compound & symmetry & system & theory & e-ph coupling constant & electron mean free path (EMFP) at 300 K [nm] \\
\hline
cubic ZnAlLi2 & F-43m & 1/1 superlattice & PBEsol & 0.302 & 18.32 \\